Calculated properties

Crystal	Case	Method	Remark	Result
TiN(111), with a full layer of O in the places of the next N, and H on one O in three, carrying the product of Ru(chd)(CO)3 → Ru(chd)(CO)2* + CO	reaction Ru(chd)(CO)2* + H2 → RuH(CO)2(chd·H)* (and then RuC8H10O2 leaves to the gas), 0.93 nm² cell	RPBE//r2SCAN+rVV10	not checked against measurements; a higher saddle may lie on the way; an unconfirmed saddle	activation barrier (from the adsorbed state) 0.11 eV; transition-state energy (relative to the separated reactants) 0.11 eV
bare W(110)	H2 adsorbed on a full inhibitor layer of methanethiol (bound by MeSH → CH3S* + ½ H2; 8.1 per nm²), 1.48 nm² cell	rev-vdW-DF2//r2SCAN+rVV10	r2SCAN+rVV10 missed its lab check on layers' densities and losses	molecular adsorption energy (negative if bound) -0.06 eV
pristine Mo(110)	reaction MoO2Cl2 → MoOCl2* + O* at a full inhibitor layer of octylphosphonic acid (bound by OctPO3H2 → PC8H18O3* + ½ H2; 5.9 per nm²), 1.54 nm² supercell	rev-vdW-DF2//r2SCAN+rVV10	not checked against measurements; a structure isn't fully relaxed; from a constrained structure, not a true saddle; the inhibitors move aside, over an unknown barrier	transition-state energy (relative to the separated reactants) 3.78 eV; activation barrier (from the adsorbed state) 4.30 eV; shift of the transition-state energy by the inhibitor (inhibited less uninhibited surface, each at its best site) 8.42 eV
pristine Ru(0001)	reaction HfCl4 → HfCl3* + Cl* at a full inhibitor layer of benzenethiol (bound by PhSH → C6H5S* + ½ H2; 1.9 per nm²), less one molecule per cell,, A = 1.57 nm², P = 10 Pa	transition-state theory on r2SCAN+rVV10	not checked against measurements; with estimated vibrations	Arrhenius activation energy of the reaction from the adsorbed state (250 °C) 0.28 eV; log10 of the prefactor of the reaction from the adsorbed state in s⁻¹ (250 °C) 13.1; log10 of the rate constant of the reaction from the adsorbed state in s⁻¹ (250 °C) 10.4; log10 of the reverse rate constant in s⁻¹ (250 °C) 11.3; log10 of the forward rate per site in s⁻¹, ignoring the reverse reaction (250 °C) 4.1
hydroxylated m-HfO2(-111) (2.3 terminal OH/nm², 2.3 bridging OH/nm²)	reaction O-H* + RuCp2 → O-Ru(C5H5)* + CpH (RuCp2 = bis(cyclopentadienyl)ruthenium), 1.31 nm² supercell	r2SCAN+rVV10	the reference surface relaxed to a lower form	Bader charge of the reacting H atom at the transition state 0.17 e; Bader charge of the reacting Ru atom at the transition state 0.79 e
bare cubic TaN(100), distorted	reaction Hf(NMe2)4 → Hf(NMe2)3* + NMe2* (Hf(NMe2)4 = tetrakis(dimethylamido)hafnium) at a full inhibitor layer of (dimethylamino)trimethylsilane (bound by SiMe3(NMe2) → SiC5H14N* + ½ H2; 1.9 per nm²), 1.54 nm² cell, gas at 10 Pa	transition-state theory on optB88-vdW//r2SCAN+rVV10	not checked against measurements; from a constrained structure, not a true saddle; its electronic state is in doubt; the ideal slab's distortion is peculiar to this cell; the top is only an upper limit; the top may be a constrained point on the way into the layer; the top of the way in, as none of the reaction's own was located; with estimated vibrations	log10 of the rate constant of the reaction from the adsorbed state in s⁻¹ (250 °C) -0.8
pristine Cu(100)	reaction [C4H9S]* + MoCl5 → Cl* + [C4H9S]MoCl4 at a full inhibitor layer of butanethiol (bound by BuSH → C4H9S* + ½ H2; 5.9 per nm²), A = 1.01 nm², P = 10 Pa	transition-state theory on r2SCAN+rVV10	not checked against measurements; a lower path may exist; an inhibitor lifts off the surface, over an unknown barrier; each molecule is taken to wait as the bound ion; from a constrained structure, not a true saddle; includes a rearrangement of the surface; other bonds change too; the adsorbed precursor is ionized, so this holds only at about one per cell; the top may be a constrained point on the way into the layer; with estimated vibrations	Arrhenius activation energy of the reaction from the adsorbed state (400 °C) 1.37 eV; log10 of the prefactor of the reaction from the adsorbed state in s⁻¹ (400 °C) 12.2; log10 of the rate constant of the reaction from the adsorbed state in s⁻¹ (400 °C) 1.9
SiOCH, modeled as methylated amorphous SiO2 with 2.8 Si-CH3 and 1.4 OH per nm²	reaction O-H* + Mn(EtCp)2 → O-Mn(EtCp)* + EtCpH (Mn(EtCp)2 = bis(ethylcyclopentadienyl)manganese), 1.45 nm² supercell	rev-vdW-DF2//r2SCAN+rVV10	r2SCAN+rVV10 missed its lab check on barriers; includes a change of spin, on which the methods differ by about 1 eV; one patch of a glass that a learned potential made; the slab may have a lower form	activation barrier (from the adsorbed state) 1.40 eV
disordered RuO2 layer on Ru(0001), with 3.8 OH per nm² (a model of ruthenium's native oxide), carrying the product of O-H* + MoF6 → O-MoF5* + HF	reaction MoF5* + H2 → MoHF4* + HF, A = 1.57 nm², P = 10 Pa	transition-state theory on optB88-vdW//r2SCAN+rVV10	not checked against measurements; its electronic state is in doubt; one patch of a glass that a learned potential made; the precursor's own reaction is doubtful	Arrhenius activation energy of the reaction from the adsorbed state (250 °C) 1.30 eV; log10 of the rate constant of the reaction from the adsorbed state in s⁻¹ (250 °C) -1.4; log10 of the reaction probability per collision (250 °C) -14.6
NH2/H-terminated Si(100)-(2×1) (one of each per dimer, all NH2 on the same side of the dimer row)	reaction Si-H* + RuCp2 → Si-Ru(C5H5)* + CpH (RuCp2 = bis(cyclopentadienyl)ruthenium), A = 1.18 nm², P = 10 Pa	transition-state theory on optB88-vdW//r2SCAN+rVV10	r2SCAN+rVV10 missed its lab check on sticking probabilities	log10 of the net rate per site in s⁻¹, ignoring competing reactions (150 °C) -15.3; log10 of the net rate per site in s⁻¹, ignoring competing reactions (250 °C) -12.1; log10 of the net rate per site in s⁻¹, ignoring competing reactions (350 °C) -10.0; log10 of the net rate per site in s⁻¹, ignoring competing reactions (450 °C) -8.4
amorphous Si3N4 bearing 4.3 fluorine atoms and 4.3 NH groups per square nanometer	reaction Ru(EtCp)2 → Ru(EtCp)* + EtCp* (opening one of the surface's Si-N bonds; Ru(EtCp)2 = bis(ethylcyclopentadienyl)ruthenium), 1.16 nm² supercell	HSE06-D3(BJ)//r2SCAN+rVV10	r2SCAN+rVV10 missed its lab check on barriers; crowded by its periodic images; its edge-sharing tetrahedra may be unusually reactive; one patch of a glass that a learned potential made; the slab has a lower form	activation barrier (from the adsorbed state) 2.99 eV
Cu2O(100) with 5.6 bridging OH per nm² (a model of copper's native oxide), carrying the product of Mo(cht)(CO)3 → Mo(cht)(CO)2* + CO	H2 adsorbed, 1.43 nm² supercell	HSE06-D3(BJ)//r2SCAN+rVV10	not checked against measurements; the reference surface relaxed to a lower form	molecular adsorption energy (negative if bound) -0.12 eV